Calculated properties

[r²SCAN] MoCaSrBaO6 (F-43m): mean Bader basin volume (Ba) = 22.7 Å³, mean Bader basin volume (Sr) = 18.1 Å³, mean Bader basin volume (Ca) = 10.5 Å³, mean Bader basin volume (Mo) = 8.2 Å³, mean Bader basin volume (O) = 14.1 Å³
[r2SCAN+rVV10] BiIn3Ba (I4mm): mean Bader basin volume (Ba) = 31.2 Å³, mean Bader basin volume (In) = 30.2 Å³, mean Bader basin volume (Bi) = 40.1 Å³
[r2SCAN+rVV10] C9H15CoNO7P2 (Cc): mean Bader basin volume (N) = 8.5 Å³, mean Bader basin volume (H) = 5.1 Å³, mean Bader basin volume (Co) = 9.4 Å³, mean Bader basin volume (C) = 10.7 Å³, mean Bader basin volume (P) = 3.5 Å³, mean Bader basin volume (O) = 16.2 Å³
[r2SCAN+rVV10] As4Te3 (R-3m): mean Bader basin volume (As) = 21.8 Å³, mean Bader basin volume (Te) = 31.7 Å³
[r2SCAN+rVV10] Bi3Sr6Sb (P21/c): mean Bader basin volume (Sr) = 24.7 Å³, mean Bader basin volume (Bi) = 71.1 Å³, mean Bader basin volume (Sb) = 63.3 Å³
[r2SCAN+rVV10] CePuH2Br4 (P-6m2): mean Bader basin volume (Ce) = 19.0 Å³, mean Bader basin volume (Pu) = 19.6 Å³, mean Bader basin volume (H) = 7.7 Å³, mean Bader basin volume (Br) = 34.4 Å³
[r²SCAN] Ga9AgMg2 (P4/mmm): mean Bader basin volume (Mg) = 6.3 Å³, mean Bader basin volume (Ag) = 18.4 Å³, mean Bader basin volume (Ga) = 20.2 Å³
[r²SCAN] ZnPdDy (P-62m): mean Bader basin volume (Dy) = 16.8 Å³, mean Bader basin volume (Pd) = 23.6 Å³, mean Bader basin volume (Zn) = 17.4 Å³
[r²SCAN] RhCuNa2Cl6 (R3): mean Bader basin volume (Na) = 9.6 Å³, mean Bader basin volume (Cu) = 11.6 Å³, mean Bader basin volume (Rh) = 13.9 Å³, mean Bader basin volume (Cl) = 27.2 Å³
[r2SCAN+U] V2OF5 (P1): mean Bader basin volume (V) = 7.3 Å³, mean Bader basin volume (O) = 15.0 Å³, mean Bader basin volume (F) = 14.0 Å³
[r²SCAN] Ir2SrGeSi (I4mm): mean Bader basin volume (Sr) = 17.1 Å³, mean Bader basin volume (Ir) = 22.2 Å³, mean Bader basin volume (Ge) = 17.5 Å³, mean Bader basin volume (Si) = 13.1 Å³
[r²SCAN] Li2YAtO6 (R-3): mean Bader basin volume (Li) = 3.1 Å³, mean Bader basin volume (Y) = 12.8 Å³, mean Bader basin volume (At) = 11.0 Å³, mean Bader basin volume (O) = 15.5 Å³